{"compound": "Zr2Nb2Si3", "space_group": "C2/m", "method": "HISS", "D(E) averaged from about 0.2 eV below to about 0.2 eV above E_F [states/eV per atom]": 0.253}
{"compound": "MnPtNiGa", "space_group": "F-43m", "system": "at 8 gigapascals", "method": "LDA", "D(E) averaged from about 0.2 eV below to about 0.2 eV above E_F [states/eV per atom]": 0.627, "average Fermi velocity [10⁵ m/s]": 4.450, "DOS spin polarization near E_F [%]": -28.20, "largest local magnetic moment (spin contribution) [μB]": 3.232}
{"compound": "Hf5MoCo4", "space_group": "P4/mmm", "method": "PBEsol", "D(E) averaged from about 0.2 eV below to about 0.2 eV above E_F [states/eV per atom]": 0.916, "DOS spin polarization near E_F [%]": 1.28, "largest local magnetic moment (spin contribution) [μB]": 0.643}
{"compound": "RuAg6Pd2", "space_group": "Immm", "system": "fixed RuPd2Pt6 cell", "method": "GAM", "remark": "doubtful", "D(E) averaged from about 0.2 eV below to about 0.2 eV above E_F [states/eV per atom]": 0.736, "largest local magnetic moment (spin contribution) [μB]": 1.789}